Relaxed structures from a DFT study of Ga on Si's site at the Si core of the 90° Shockley partial in SiC (F-43m)

They can include metastable forms and reference structures, such as a clean host or a free molecule. Learned potentials proposed many of the starting structures, and made any amorphous part.

The defect in the dipole's cell (C288GaSi287, charge -1), relaxed in r2SCAN:
576
Lattice="15.0888 -15.1411 0.0158 16.9147 15.1411 -0.0209 0 0 12.3218" pbc="T T T"
C 12.054 -10.415 0.011
Si 13.838 -9.778 0.01
C 8.443 -7.881 0.018
C 13.824 -7.883 0.008
Si 15.609 -7.254 0.007
C 15.646 -5.364 0.006
C 20.927 -5.38 0.006
Si 22.7 -4.788 0.023
Si 6.598 -4.697 0.016
Si 12.09 -4.712 0.003
Si 17.433 -4.734 0.004
C 22.754 -2.901 0.024
C 27.845 -2.917 0.007
C 6.515 -2.82 0.012
C 12.196 -2.823 0.002
C 17.54 -2.845 0.002
Si 2.876 -2.195 0.01
Si 14.031 -2.195 0.005
C 2.613 -0.308 0.029
C 14.298 -0.314 0.004
Si 0.812 0.321 0.003
C 16.279 2.211 -0.001
C 27.268 2.158 0.006
Si 18.078 2.842 -0.005
Si 29.044 2.83 -0.006
Si 12.818 2.894 0
C 18.154 4.733 0.001
C 23.549 4.683 0.029
C 12.87 4.765 0.006
Si 25.352 5.334 0.005
Si 14.628 5.376 0.003
Si 19.949 5.355 0.005
C 9.34 7.242 -0.003
C 14.637 7.255 0.006
C 19.965 7.251 0.003
Si 11.103 7.849 0.021
Si 16.4 7.887 0
Si 21.754 7.887 0.007
C 11.082 9.714 0.048
C 16.363 9.775 -0.004
C 21.727 9.784 -0.003
Si 12.827 10.354 0.006
Si 18.128 10.41 -0.007
C 18.03 12.298 -0.015
Si 14.47 12.907 -0.018
Si 10.913 0.485 0.114
Si 23.544 2.757 0.066
Si 24.523 -2.325 0.17
C 25.057 -0.5 0.606
Ga 8.792 0.461 1.166
C 26.59 -0.494 1.316
C 13.052 -12.936 1.546
Si 14.815 -12.296 1.55
C 14.738 -10.406 1.549
C 20.032 -10.369 1.53
Si 16.508 -9.772 1.547
C 11.131 -7.887 1.548
C 16.492 -7.885 1.546
C 21.775 -7.88 1.538
Si 12.93 -7.252 1.549
Si 18.263 -7.252 1.544
C 12.967 -5.352 1.549
C 18.293 -5.369 1.544
Si 20.067 -4.754 1.546
Si 9.367 -4.652 1.512
Si 14.772 -4.728 1.547
C 20.151 -2.869 1.54
C 14.88 -2.836 1.549
C 9.406 -2.732 1.451
Si 16.696 -2.204 1.54
Si 11.33 -2.144 1.529
C 22.173 -0.382 1.49
C 16.94 -0.318 1.527
Si 18.762 0.311 1.499
Si 30.174 0.311 1.511
C 3.262 2.227 1.531
C 13.648 2.219 1.542
C 18.962 2.2 1.529
C 8.434 2.396 1.48
Si 15.421 2.848 1.541
Si 20.795 2.805 1.534
Si 4.99 2.897 1.513
Si 10.183 2.939 1.523
C 15.496 4.736 1.543
C 20.847 4.709 1.543
C 26.244 4.667 1.54
C 10.226 4.8 1.539
Si 6.7 5.4 1.508
Si 11.988 5.379 1.545
Si 17.273 5.367 1.541
C 17.29 7.259 1.541
Si 13.748 7.872 1.547
Si 19.07 7.891 1.541
C 13.714 9.75 1.549
C 19.04 9.786 1.536
Si 15.463 10.395 1.537
Si 20.821 10.432 1.535
C 15.37 12.281 1.524
Si 17.11 12.93 1.523
C 16.886 14.821 1.517
Si 11.132 -9.802 1.552
Si 23.546 -7.296 1.551
Si 7.546 -7.228 1.561
C 23.542 -5.445 1.559
C 7.55 -5.3 1.551
Si 25.292 -4.84 1.626
C 3.823 -2.814 1.556
Si 21.925 -2.273 1.554
Si 26.965 -2.33 1.555
Si 5.616 -2.146 1.569
C 5.343 -0.26 1.603
C 11.76 -0.302 1.591
Si 3.49 0.341 1.558
Si 13.493 0.326 1.559
Si 26.269 2.729 1.552
Si 22.654 5.33 1.568
C 11.991 7.245 1.557
C 22.667 7.252 1.55
C 25.264 -2.995 1.715
C 24.384 2.108 1.657
Si 23.921 0.232 1.869
Si 8.615 -2.105 3.039
C 9.125 -0.325 3.001
C 29.277 -0.336 3.01
Si 21.342 0.269 3.019
Si 27.402 0.264 2.963
Si 7.582 2.957 3.012
C 15.715 -12.927 3.088
Si 17.468 -12.289 3.09
C 12.051 -10.423 3.089
C 17.395 -10.403 3.086
Si 13.835 -9.782 3.087
Si 19.153 -9.764 3.08
C 8.443 -7.885 3.098
C 13.824 -7.888 3.086
C 19.132 -7.889 3.083
Si 15.609 -7.256 3.085
Si 20.896 -7.275 3.081
Si 10.237 -7.228 3.085
C 15.647 -5.366 3.085
C 20.904 -5.416 3.086
C 10.257 -5.305 3.074
Si 22.67 -4.847 3.092
Si 12.08 -4.701 3.089
Si 17.432 -4.735 3.083
Si 6.654 -4.634 3.096
C 22.677 -3.02 3.09
C 27.848 -2.903 3.102
C 12.166 -2.806 3.097
C 17.537 -2.847 3.08
C 6.646 -2.674 3.097
Si 2.868 -2.198 3.087
Si 14.022 -2.188 3.09
Si 19.326 -2.223 3.077
C 2.624 -0.307 3.082
C 14.304 -0.306 3.112
C 19.549 -0.335 3.056
Si 0.826 0.322 3.068
Si 10.856 0.334 3.099
Si 16.105 0.323 3.086
C 11.012 2.232 3.061
C 16.287 2.212 3.078
C 21.659 2.157 3.097
C 27.243 2.163 3.065
C 5.824 2.351 3.069
Si 12.782 2.849 3.076
Si 18.086 2.841 3.074
Si 29.033 2.819 3.06
C 12.846 4.734 3.084
C 18.16 4.735 3.079
C 23.546 4.682 3.129
C 7.574 4.816 3.054
Si 25.353 5.33 3.087
Si 9.342 5.397 3.072
Si 14.616 5.36 3.082
Si 19.956 5.358 3.083
C 14.629 7.244 3.086
C 9.339 7.254 3.083
C 19.977 7.264 3.08
Si 11.107 7.845 3.102
Si 16.395 7.881 3.081
Si 21.771 7.907 3.086
C 11.091 9.699 3.13
C 16.359 9.77 3.077
C 21.762 9.828 3.077
Si 12.827 10.357 3.095
Si 18.124 10.407 3.074
C 18.025 12.295 3.064
Si 14.465 12.916 3.055
Si 6.033 0.5 3.208
Si 23.533 2.758 3.186
Si 24.357 -2.349 3.267
C 23.846 -0.514 3.732
Si 8.116 0.501 4.271
C 22.306 -0.502 4.405
C 26.733 -0.381 4.548
C 13.037 -12.939 4.622
Si 14.809 -12.302 4.626
C 14.734 -10.41 4.628
C 20.028 -10.363 4.631
Si 11.15 -9.78 4.63
Si 16.505 -9.775 4.626
C 11.141 -7.875 4.624
C 16.489 -7.888 4.626
C 21.775 -7.875 4.625
Si 18.259 -7.256 4.622
Si 23.546 -7.285 4.638
Si 7.544 -7.231 4.638
Si 12.936 -7.248 4.626
C 12.973 -5.353 4.623
C 18.288 -5.376 4.624
C 23.544 -5.428 4.646
C 7.549 -5.305 4.636
Si 20.061 -4.767 4.623
Si 9.368 -4.668 4.632
Si 14.775 -4.729 4.624
C 20.137 -2.892 4.621
C 3.805 -2.832 4.624
C 9.406 -2.757 4.636
C 14.888 -2.841 4.624
Si 21.907 -2.329 4.612
Si 26.96 -2.273 4.632
Si 16.699 -2.204 4.621
Si 5.577 -2.145 4.627
C 16.945 -0.319 4.621
Si 3.422 0.334 4.642
Si 13.443 0.337 4.65
Si 18.744 0.315 4.603
Si 30.153 0.308 4.569
C 3.253 2.228 4.621
C 13.639 2.221 4.621
C 18.95 2.205 4.617
C 8.435 2.321 4.556
Si 15.421 2.845 4.617
Si 20.775 2.82 4.621
Si 26.339 2.807 4.638
Si 4.981 2.906 4.617
Si 10.191 2.896 4.596
C 15.494 4.734 4.622
C 20.84 4.72 4.628
C 26.28 4.711 4.623
C 10.214 4.766 4.61
Si 22.647 5.342 4.65
Si 6.698 5.404 4.597
Si 11.981 5.367 4.626
Si 17.273 5.364 4.62
C 11.987 7.235 4.639
C 17.289 7.255 4.62
C 22.664 7.258 4.631
Si 13.746 7.865 4.627
Si 19.069 7.887 4.62
C 13.716 9.741 4.628
C 19.036 9.78 4.614
Si 15.462 10.395 4.616
Si 20.815 10.423 4.614
C 15.368 12.286 4.602
Si 17.11 12.931 4.601
C 16.887 14.824 4.581
Si 25.301 -4.828 4.684
C 25.278 -2.975 4.74
Si 11.297 -2.152 4.653
C 5.165 -0.283 4.675
C 11.603 -0.27 4.699
C 24.558 2.142 4.741
Si 24.989 0.259 4.954
C 7.814 -0.286 5.985
Si 21.515 0.26 6.049
Si 8.32 -2.139 6.099
C 19.638 -0.337 6.102
C 29.359 -0.34 6.124
Si 27.567 0.263 6.081
C 21.691 2.158 6.138
C 5.871 2.256 6.145
Si 7.588 2.932 6.104
C 7.576 4.791 6.131
Si 9.343 5.383 6.148
C 18.028 12.298 6.146
Si 14.47 12.907 6.143
C 15.706 -12.927 6.169
Si 17.458 -12.286 6.17
C 12.054 -10.416 6.171
C 17.393 -10.398 6.167
Si 13.837 -9.779 6.17
Si 19.148 -9.743 6.162
C 8.444 -7.882 6.179
C 13.824 -7.884 6.168
C 19.136 -7.868 6.164
Si 15.609 -7.254 6.167
Si 20.905 -7.253 6.164
Si 10.244 -7.242 6.168
C 15.646 -5.364 6.166
C 20.927 -5.379 6.168
C 10.276 -5.336 6.157
Si 22.7 -4.788 6.184
Si 6.601 -4.693 6.174
Si 12.092 -4.716 6.164
Si 17.433 -4.734 6.164
C 22.753 -2.901 6.185
C 27.845 -2.918 6.168
C 6.522 -2.805 6.169
C 12.2 -2.826 6.163
C 17.541 -2.845 6.162
Si 2.874 -2.195 6.171
Si 14.036 -2.197 6.164
Si 19.338 -2.22 6.153
C 2.61 -0.309 6.187
C 14.305 -0.315 6.166
Si 0.809 0.321 6.162
Si 16.098 0.322 6.153
Si 6.046 0.359 6.178
C 16.281 2.211 6.159
C 27.267 2.157 6.166
C 11.073 2.347 6.154
Si 18.08 2.842 6.156
Si 23.544 2.757 6.226
Si 29.044 2.829 6.154
Si 12.823 2.896 6.16
C 18.154 4.734 6.162
C 23.55 4.683 6.19
C 12.867 4.764 6.167
Si 25.352 5.333 6.166
Si 14.628 5.376 6.164
Si 19.95 5.355 6.166
C 9.339 7.241 6.159
C 14.636 7.255 6.167
C 19.966 7.253 6.164
Si 11.103 7.849 6.181
Si 16.4 7.887 6.161
Si 21.756 7.889 6.168
C 11.081 9.713 6.208
C 16.362 9.774 6.157
C 21.73 9.789 6.158
Si 12.827 10.353 6.167
Si 18.127 10.409 6.154
Si 24.523 -2.325 6.331
Si 10.92 0.498 6.293
C 25.057 -0.5 6.767
Si 8.818 0.503 7.327
C 26.591 -0.494 7.477
C 9.413 -2.736 7.614
C 8.449 2.318 7.629
C 13.051 -12.936 7.707
Si 14.814 -12.296 7.71
C 14.737 -10.407 7.709
C 20.028 -10.365 7.69
Si 11.133 -9.804 7.714
Si 16.506 -9.772 7.708
C 11.132 -7.89 7.71
C 16.491 -7.885 7.706
C 21.774 -7.881 7.7
Si 12.932 -7.254 7.71
Si 18.262 -7.251 7.705
Si 23.546 -7.296 7.712
Si 7.546 -7.228 7.721
C 12.97 -5.355 7.709
C 18.292 -5.368 7.705
C 23.542 -5.446 7.72
C 7.551 -5.297 7.71
Si 20.067 -4.752 7.707
Si 9.37 -4.66 7.672
Si 14.774 -4.73 7.708
C 20.15 -2.868 7.701
C 3.821 -2.814 7.716
C 14.884 -2.838 7.709
Si 21.925 -2.272 7.715
Si 26.965 -2.33 7.716
Si 11.341 -2.151 7.688
Si 16.699 -2.204 7.701
Si 5.608 -2.141 7.73
C 22.173 -0.381 7.651
C 11.762 -0.3 7.747
C 16.945 -0.318 7.687
Si 3.474 0.342 7.721
Si 13.505 0.327 7.719
Si 18.765 0.311 7.66
Si 30.172 0.311 7.67
C 3.256 2.229 7.692
C 13.65 2.22 7.702
C 18.963 2.2 7.69
Si 26.269 2.728 7.713
Si 15.425 2.849 7.702
Si 20.795 2.805 7.695
Si 4.98 2.905 7.676
Si 10.2 2.943 7.687
C 15.496 4.736 7.704
C 20.847 4.71 7.704
C 26.244 4.666 7.701
C 10.219 4.794 7.7
Si 22.655 5.331 7.729
Si 6.696 5.4 7.67
Si 11.988 5.377 7.707
Si 17.274 5.368 7.702
C 11.988 7.242 7.718
C 17.29 7.259 7.702
C 22.668 7.253 7.711
Si 13.746 7.871 7.709
Si 19.071 7.891 7.702
C 13.713 9.748 7.71
C 19.04 9.787 7.697
Si 15.462 10.394 7.698
Si 20.821 10.432 7.697
C 15.369 12.28 7.685
Si 17.108 12.93 7.684
C 16.882 14.821 7.676
Si 25.291 -4.84 7.787
C 5.317 -0.257 7.766
C 24.384 2.108 7.818
C 25.263 -2.996 7.876
Si 23.921 0.232 8.03
C 9.104 -0.277 9.046
Si 27.402 0.264 9.124
C 15.712 -12.927 9.248
C 17.393 -10.402 9.247
Si 13.835 -9.783 9.249
Si 19.15 -9.761 9.242
C 13.824 -7.888 9.248
C 19.131 -7.887 9.244
Si 15.609 -7.256 9.247
Si 20.895 -7.273 9.241
Si 10.238 -7.23 9.246
C 15.647 -5.367 9.247
C 20.903 -5.415 9.246
C 10.26 -5.306 9.234
Si 12.083 -4.704 9.248
Si 17.432 -4.735 9.245
C 17.537 -2.847 9.242
Si 19.326 -2.223 9.239
Si 8.608 -2.1 9.187
C 2.61 -0.307 9.242
C 19.55 -0.334 9.218
C 29.277 -0.337 9.171
Si 0.818 0.322 9.228
Si 16.109 0.323 9.245
Si 21.342 0.269 9.18
C 11.016 2.236 9.222
C 16.288 2.212 9.239
C 27.243 2.163 9.226
C 5.815 2.357 9.225
Si 18.087 2.841 9.235
Si 29.033 2.819 9.222
Si 7.577 2.943 9.181
Si 12.788 2.851 9.239
C 12.846 4.734 9.245
C 18.16 4.735 9.24
C 7.577 4.802 9.203
Si 25.353 5.33 9.248
Si 9.341 5.395 9.237
Si 14.617 5.361 9.244
Si 19.957 5.359 9.244
C 14.628 7.244 9.247
C 9.337 7.251 9.244
C 19.977 7.265 9.241
Si 16.395 7.881 9.242
Si 21.772 7.908 9.247
C 16.359 9.769 9.238
C 21.762 9.83 9.237
Si 18.123 10.406 9.235
C 18.023 12.295 9.225
Si 14.465 12.916 9.217
Si 17.463 -12.286 9.252
C 12.051 -10.423 9.251
C 8.443 -7.884 9.258
Si 22.669 -4.847 9.253
Si 6.654 -4.631 9.257
C 22.677 -3.02 9.251
C 27.848 -2.904 9.263
C 12.171 -2.809 9.255
C 6.646 -2.666 9.254
Si 2.865 -2.197 9.25
Si 14.027 -2.19 9.251
C 14.309 -0.308 9.268
Si 10.874 0.343 9.252
C 21.66 2.157 9.258
Si 23.533 2.758 9.347
C 23.547 4.682 9.29
Si 11.106 7.844 9.264
C 11.09 9.698 9.291
Si 12.826 10.356 9.256
Si 24.357 -2.349 9.429
Si 6.007 0.504 9.361
C 23.846 -0.514 9.893
Si 8.101 0.502 10.391
C 22.306 -0.502 10.566
C 26.734 -0.381 10.709
Si 30.153 0.308 10.731
C 8.433 2.316 10.711
C 16.886 14.824 10.744
C 13.037 -12.939 10.783
Si 14.809 -12.301 10.788
C 14.734 -10.41 10.79
C 20.027 -10.363 10.79
Si 11.15 -9.78 10.791
Si 16.505 -9.775 10.789
C 11.141 -7.874 10.786
C 16.489 -7.888 10.788
C 21.775 -7.876 10.78
Si 18.259 -7.256 10.785
Si 23.546 -7.286 10.8
Si 7.545 -7.229 10.799
Si 12.936 -7.247 10.787
C 12.973 -5.353 10.785
C 18.288 -5.376 10.786
C 23.544 -5.429 10.806
C 7.55 -5.301 10.796
Si 20.061 -4.767 10.785
Si 25.301 -4.828 10.845
Si 9.368 -4.66 10.786
Si 14.775 -4.729 10.786
C 20.137 -2.892 10.782
C 3.806 -2.831 10.783
C 14.887 -2.841 10.786
C 9.411 -2.741 10.779
Si 21.907 -2.329 10.773
Si 26.96 -2.273 10.793
Si 11.301 -2.152 10.81
Si 16.698 -2.204 10.783
Si 5.58 -2.136 10.794
C 5.143 -0.277 10.824
C 11.61 -0.275 10.838
C 16.943 -0.318 10.783
Si 3.41 0.336 10.798
Si 13.442 0.335 10.805
Si 18.743 0.315 10.765
C 3.249 2.231 10.78
C 13.639 2.22 10.782
C 18.95 2.205 10.779
Si 15.421 2.845 10.779
Si 20.775 2.82 10.783
Si 26.339 2.808 10.799
Si 4.979 2.907 10.781
Si 10.189 2.893 10.765
C 15.494 4.734 10.783
C 20.84 4.72 10.789
C 26.28 4.712 10.784
C 10.214 4.765 10.771
Si 22.648 5.342 10.81
Si 6.698 5.402 10.754
Si 11.981 5.365 10.79
Si 17.274 5.364 10.781
C 11.986 7.234 10.8
C 17.289 7.255 10.781
C 22.665 7.259 10.792
Si 13.746 7.865 10.789
Si 19.069 7.887 10.781
C 13.716 9.741 10.789
C 19.036 9.78 10.775
Si 15.461 10.395 10.777
Si 20.816 10.424 10.776
C 15.368 12.285 10.763
Si 17.11 12.931 10.762
C 25.278 -2.975 10.901
C 24.558 2.142 10.903
Si 24.989 0.259 11.115
C 7.764 -0.349 12.002
Si 8.309 -2.129 12.24
Si 21.514 0.26 12.21
Si 27.567 0.263 12.243
C 15.708 -12.927 12.331
Si 17.46 -12.287 12.332
C 17.394 -10.398 12.329
Si 19.15 -9.745 12.324
C 19.137 -7.87 12.325
Si 20.907 -7.255 12.323
Si 10.242 -7.237 12.327
C 10.273 -5.328 12.315
Si 19.337 -2.221 12.315
C 19.637 -0.338 12.264
C 29.36 -0.34 12.287
Si 6.06 0.349 12.314
Si 16.092 0.322 12.315
C 21.691 2.158 12.299
C 5.872 2.252 12.299
C 11.073 2.345 12.313
Si 7.59 2.934 12.276
C 7.573 4.8 12.282
Si 9.342 5.382 12.311
